Computed values

We ran r²SCAN+rVV10 on monoclinic P21/c ZrO<sub>2</sub> (clamped to the polar phase's (111) plane at 0% biaxial strain, in its own lowest orientation) (remark: not checked against measurements; the monoclinic phase is strongly distorted) and found that its energy relative to the polar Pca21 film is 45.9 meV per formula unit.
We ran LDA on antipolar orthorhombic (Pbca) HfO2 with Ca on 3.12% of the cation sites and compensating vacancies on 1.56% of the O sites (clamped to the polar phase's (001) plane at -1% biaxial strain, in its own lowest orientation, one quasi-random Hf31CaO63 cell) (remark: not checked against measurements) and found that its energy relative to the polar Pca21 film is -20.9 meV per formula unit.
When tetragonal (P42/nmc) HfO2 with Al on 6.25% of the cation sites and compensating vacancies on 1.56% of the O sites (clamped to the polar phase's (001) plane at +2% biaxial strain, in its own lowest orientation, one quasi-random Hf30Al2O63 cell) is calculated with GGA-PBEsol (remark: the same calculation in r2SCAN+rVV10 missed its lab check; the tetragonal cell is distorted, and is tetragonal only on average), the energy relative to the polar Pca21 film is 21.9 meV per formula unit.
When vacancy-compensated La-doped Hf<sub>0.5</sub>Zr<sub>0.5</sub>O<sub>2</sub> in the antipolar Pbca structure, 6.25% La on cation sites, 1.56% V_O on O sites (clamped to the polar phase's (111) plane at +3% biaxial strain, in its own lowest orientation, one quasi-random Hf15Zr15La2O63 cell) is calculated with r²SCAN+rVV10 (remark: not checked against measurements), the energy relative to the polar Pca21 film is -11.9 meV per formula unit.
We ran GGA-PBEsol on t-phase HfO<sub>2</sub> (space group P42/nmc) with 6.25 cation% Ce (clamped to the polar phase's (111) plane at -3% biaxial strain, in its own lowest orientation, one quasi-random Hf30Ce2O64 cell) (remark: the same calculation in r2SCAN+rVV10 missed its lab check; the tetragonal cell is distorted, and is tetragonal only on average) and found that its energy relative to the polar Pca21 film is -37.9 meV per formula unit.
When silicon-doped ZrO<sub>2</sub>, antipolar orthorhombic phase (Pbca), dopant concentration 6.25% of cation sites (clamped to the polar phase's (111) plane at -2% biaxial strain, in its own lowest orientation, one quasi-random Zr30Si2O64 cell) is calculated with HSE06 on r²SCAN+rVV10 geometries (remark: not checked against measurements; the polar phase is strongly distorted), the energy relative to the polar Pca21 film is 13.7 meV per formula unit.
When titanium-doped ZrO<sub>2</sub>, antipolar orthorhombic phase (Pbca), dopant concentration 6.25% of cation sites (clamped to the polar phase's (111) plane at -3% biaxial strain, in its own lowest orientation, one quasi-random Zr30Ti2O64 cell) is calculated with GGA-PBEsol (remark: not checked against measurements), the energy relative to the polar Pca21 film is -21.9 meV per formula unit.
We ran GGA-PBEsol on vacancy-compensated Ca-doped Hf<sub>0.5</sub>Zr<sub>0.5</sub>O<sub>2</sub> in the antipolar Pbca structure, 3.12% Ca on cation sites, 1.56% V_O on O sites (clamped to the polar phase's (111) plane at -3% biaxial strain, in its own lowest orientation, one quasi-random Zr16Hf15CaO63 cell) (remark: not checked against measurements) and found that its energy relative to the polar Pca21 film is -21.6 meV per formula unit.